titanium diboride (P6/mmm), AlB2-type phase, stretched in the [2-1-10] direction under uniaxial stress conditions by DFT (r2SCAN) => length of the most stretched B–B bond at 12.5% tensile strain 1.910 Å, length of the most stretched B–B bond at 15% tensile strain 1.944 Å, length of the most stretched B–B bond at 17.5% tensile strain 1.978 Å